First-principles data

GaAl3P4 (P-43m, #215), As_Ga, an ordered alloy by DD-RSH-CAM -> distance from the As atom to its nearest neighbour, P (charge +2) 2.34 Å, displacement of the As atom from the lattice site (charge +2) 0.01 Å, distance from the As atom to its nearest neighbour, P (charge 0) 2.48 Å, displacement of the As atom from the lattice site (charge 0) 0.01 Å